Computed values

We ran RPBE//rev-vdW-DF2 on (CH3)3CNH2 adsorbed on Mo(110) precovered with 2.3 (Cp) per nm² (1.75 nm² cell) (remark: the same calculation in rev-vdW-DF2 missed its lab check on clean surfaces; the clean surface's cell may differ in width) and found that its ΔΔE_ads vs. clean surface (positive = weaker binding) is 0.76 eV.
We ran RPBE//rev-vdW-DF2 on Ti(CH3CH(CH3)O)4 adsorbed on Si-terminated C54-TiSi2(111) precovered with 17.6 Ti per nm² (1.82 nm² cell) (remark: the same calculation in rev-vdW-DF2 missed its lab check on clean surfaces; an adsorbed state may be short-lived) and found that its ΔΔE_ads vs. clean surface (positive = weaker binding) is -2.34 eV.
We ran r²SCAN+rVV10//rev-vdW-DF2 on AlH(CH3) adsorbed on the Cp-precovered, Al/Ni-terminated NiAl(110) surface (2.4 Cp/nm²) (slab area 1.64 × 10⁻¹⁴ cm² per cell) (remark: the same calculation in rev-vdW-DF2 missed its lab check on clean surfaces; the search may have missed a lower arrangement of the layer; the clean surface's cell may differ in width) and found that its ΔΔE_ads vs. clean surface (positive = weaker binding) is 0.01 eV.
When IrF6* on Al/Ir-terminated IrAl(110) with Ir* preadsorbed at 15.6 nm⁻² (slab area 1.02 × 10⁻¹⁴ cm² per cell) is calculated with rev-vdW-DF2 (remark: this method missed its lab check on clean surfaces; the surface itself rearranges; an adsorbed state may be short-lived; it may split as it lands), the ΔΔE_ads vs. clean surface (positive = weaker binding) is 1.80 eV.
When SiH4 on MnP-type RhSi(011) (axes b < a < c), Si termination, precovered with 12.6 Si per nm² (slab area 1.58 × 10⁻¹⁴ cm² per cell) is calculated with RPBE//rev-vdW-DF2 (remark: the same calculation in rev-vdW-DF2 missed its lab check on clean surfaces; the search may have missed a lower arrangement of the layer; it binds differently on the clean surface), the ΔΔE_ads vs. clean surface (positive = weaker binding) is -0.01 eV.
We ran rev-vdW-DF2 on atomic H adsorbed on Al-terminated RuAl(100) precovered with 16.1 H per nm² (1.61 nm² cell) (remark: this method missed its lab check on clean surfaces; the layer rearranges into a higher form than its reference, and a lower one may exist; the clean surface's cell may differ in width) and found that its ΔΔE_ads vs. clean surface (positive = weaker binding) is -0.08 eV.
We ran r²SCAN+rVV10//rev-vdW-DF2 on Al(CH3CH(CH2)CH3)3 adsorbed on Al/Sc-terminated Al3Sc(111) precovered with 2.5 (Cp) per nm² (2.03 nm² cell) (remark: the same calculation in rev-vdW-DF2 missed its lab check on clean surfaces; it binds differently on the clean surface) and found that its ΔΔE_ads vs. clean surface (positive = weaker binding) is 0.48 eV.
We ran RPBE//rev-vdW-DF2 on CH2_ad on the ruthenium (0001) facet already bearing Cp ligands at a surface density of 1.9 nm⁻² (slab area 1.59 × 10⁻¹⁴ cm² per cell) (remark: the same calculation in rev-vdW-DF2 missed its lab check on clean surfaces; the clean surface's cell may differ in width) and found that its ΔΔE_ads vs. clean surface (positive = weaker binding) is 0.17 eV.
When adsorbed Ir(CH2CHCH2)3 on Ir(111) with preadsorbed NH at 3.7 per nm² (slab area 1.61 × 10⁻¹⁴ cm² per cell) is calculated with RPBE//rev-vdW-DF2 (remark: the same calculation in rev-vdW-DF2 missed its lab check on clean surfaces; the layer rearranges into a lower form than its reference; the search may have missed a lower arrangement of the layer; it binds differently on the clean surface), the ΔΔE_ads vs. clean surface (positive = weaker binding) is 0.64 eV.
We ran RPBE//rev-vdW-DF2 on atomic H adsorbed on Si-terminated tetragonal MoSi2(112) precovered with 7.3 H per nm² (1.65 nm² cell) (remark: the same calculation in rev-vdW-DF2 missed its lab check on clean surfaces; the clean surface's cell may differ in width) and found that its ΔΔE_ads vs. clean surface (positive = weaker binding) is 0.31 eV.
When Si3H8 adsorbed on Si-terminated IrSi(011) (axes b < a < c) precovered with 4.4 PF3 per nm² (1.57 nm² cell) is calculated with optB88-vdW//rev-vdW-DF2 (remark: the same calculation in rev-vdW-DF2 missed its lab check on clean surfaces; an adsorbed state may be short-lived; it may split as it lands; it binds differently on the clean surface), the ΔΔE_ads vs. clean surface (positive = weaker binding) is 0.05 eV.
We ran rev-vdW-DF2 on adsorbed O2 on Rh(111) with preadsorbed PF3 at 3.0 per nm² (slab area 1.01 × 10⁻¹⁴ cm² per cell) (remark: this method missed its lab check on clean surfaces; an adsorbed state may be short-lived) and found that its ΔΔE_ads vs. clean surface (positive = weaker binding) is 0.01 eV.
We ran optB88-vdW//rev-vdW-DF2 on Al(CH3)2Cl adsorbed on Al-terminated Al3Ti(110) precovered with 10.0 Cl per nm² (1.4 nm² cell) (remark: the same calculation in rev-vdW-DF2 missed its lab check on clean surfaces; the surface itself rearranges; the layer rearranges into a lower form than its reference; an adsorbed state may be short-lived; an adsorbate has partly split; may include a further rebuilding of the surface) and found that its ΔΔE_ads vs. clean surface (positive = weaker binding) is 3.51 eV.
When adsorbed SiH3SiHSiH3 on a CoSi(100) surface terminated by cobalt and silicon and already carrying 2.6 acetylacetonate ligands per square nanometer (1.56 nm² cell, acac: acetylacetonate) is calculated with rev-vdW-DF2 (remark: this method missed its lab check on clean surfaces; the clean surface's cell may differ in width), the ΔΔE_ads vs. clean surface (positive = weaker binding) is 2.21 eV.
We ran RPBE//rev-vdW-DF2 on atomic Si adsorbed on Ni-terminated δ-Ni2Si(100) (axes b < a < c) precovered with 15.3 Si per nm² (slab area 1.05 × 10⁻¹⁴ cm² per cell) (remark: the same calculation in rev-vdW-DF2 missed its lab check on clean surfaces; the surface itself rearranges) and found that its ΔΔE_ads vs. clean surface (positive = weaker binding) is 0.86 eV.
We ran r²SCAN+rVV10//rev-vdW-DF2 on TiF adsorbed on Al-terminated γ-TiAl(110) precovered with 17.5 Al per nm² (slab area 1.37 × 10⁻¹⁴ cm² per cell) (remark: the same calculation in rev-vdW-DF2 missed its lab check on clean surfaces; the energy of spin polarization is rev-vdW-DF2's; the slab's lower magnetic state isn't used) and found that its ΔΔE_ads vs. clean surface (positive = weaker binding) is -0.07 eV.